formula & symmetry & method & result \\
\hline
Pd$_{9}$CaSb$_{2}$ & P4/mmm & r2SCAN meta-GGA & ⟨q$_{Bader}$⟩(Ca) 1.33 e; ⟨q$_{Bader}$⟩(Pd) -0.30 e; ⟨q$_{Bader}$⟩(Sb) 0.68 e \\
Mg4NiIrIn2 & P-6m2 & r2SCAN meta-GGA & ⟨q$_{Bader}$⟩(Mg) 1.49 e; ⟨q$_{Bader}$⟩(Ni) -2.04 e; ⟨q$_{Bader}$⟩(Ir) -3.21 e; ⟨q$_{Bader}$⟩(In) -0.36 e \\
Ca2ScRh5Si2 & P4/mbm & r2SCAN meta-GGA & ⟨q$_{Bader}$⟩(Ca) 1.35 e; ⟨q$_{Bader}$⟩(Sc) 1.58 e; ⟨q$_{Bader}$⟩(Rh) -1.17 e; ⟨q$_{Bader}$⟩(Si) 0.79 e \\
Co$_{3}$FeP$_{4}$ & Pm & r2SCAN meta-GGA & ⟨q$_{Bader}$⟩(Fe) 0.36 e; ⟨q$_{Bader}$⟩(Co) 0.23 e; ⟨q$_{Bader}$⟩(P) -0.26 e \\
SrMg11Ag & C2/m & r2SCAN meta-GGA & ⟨q$_{Bader}$⟩(Sr) 1.26 e; ⟨q$_{Bader}$⟩(Ag) -4.56 e \\
C$_{17}$H$_{14}$CoN$_{2}$O$_{4}$ & P-1 & r²SCAN+rVV10 & ⟨q$_{Bader}$⟩(N) -1.33 e; ⟨q$_{Bader}$⟩(H) 0.07 e; ⟨q$_{Bader}$⟩(Co) 1.35 e; ⟨q$_{Bader}$⟩(C) 0.31 e; ⟨q$_{Bader}$⟩(O) -1.26 e \\
GaMn$_{2}$YC & Cmcm & r2SCAN meta-GGA & ⟨q$_{Bader}$⟩(Y) 1.80 e; ⟨q$_{Bader}$⟩(Mn) 0.34 e; ⟨q$_{Bader}$⟩(Ga) -0.85 e; ⟨q$_{Bader}$⟩(C) -1.64 e \\
Ba2Mg3Cu2 & C2/m & r2SCAN meta-GGA & ⟨q$_{Bader}$⟩(Ba) 0.97 e; ⟨q$_{Bader}$⟩(Mg) 0.84 e; ⟨q$_{Bader}$⟩(Cu) -2.22 e \\
TaAcSr$_{2}$O$_{6}$ & P2$_{1}$/c & r2SCAN meta-GGA & ⟨q$_{Bader}$⟩(Sr) 1.61 e; ⟨q$_{Bader}$⟩(Ac) 2.24 e; ⟨q$_{Bader}$⟩(Ta) 3.01 e; ⟨q$_{Bader}$⟩(O) -1.41 e \\
FeMnGe & Pnma & r2SCAN meta-GGA & ⟨q$_{Bader}$⟩(Mn) 0.43 e; ⟨q$_{Bader}$⟩(Fe) 0.10 e; ⟨q$_{Bader}$⟩(Ge) -0.54 e \\
Cd$_{4}$RbAs$_{3}$ & R-3m & r²SCAN+rVV10 & ⟨q$_{Bader}$⟩(Rb) 0.76 e; ⟨q$_{Bader}$⟩(Cd) 0.51 e; ⟨q$_{Bader}$⟩(As) -0.94 e \\
Rb$_{2}$F$_{3}$ & Cmc2$_{1}$ & r2SCAN meta-GGA & ⟨q$_{Bader}$⟩(Rb) 0.90 e; ⟨q$_{Bader}$⟩(F) -0.60 e \\
In$_{2}$ZnY$_{2}$ & C2/m & r2SCAN meta-GGA & ⟨q$_{Bader}$⟩(Y) 1.55 e; ⟨q$_{Bader}$⟩(Zn) -0.67 e; ⟨q$_{Bader}$⟩(In) -1.21 e \\
SnMnSr$_{2}$O$_{6}$ & P4/mmm & r²SCAN+U & ⟨q$_{Bader}$⟩(Sr) 1.63 e; ⟨q$_{Bader}$⟩(Mn) 2.01 e; ⟨q$_{Bader}$⟩(Sn) 2.66 e; ⟨q$_{Bader}$⟩(O) -1.32 e \\
CoLa$_{2}$CaSr & P4/mmm & r2SCAN meta-GGA & ⟨q$_{Bader}$⟩(Sr) 1.08 e; ⟨q$_{Bader}$⟩(Ca) 0.05 e; ⟨q$_{Bader}$⟩(La) 0.33 e; ⟨q$_{Bader}$⟩(Co) -1.79 e \\
AlRhY & Pnma & r2SCAN meta-GGA & ⟨q$_{Bader}$⟩(Y) 1.63 e; ⟨q$_{Bader}$⟩(Rh) -2.78 e; ⟨q$_{Bader}$⟩(Al) 1.15 e \\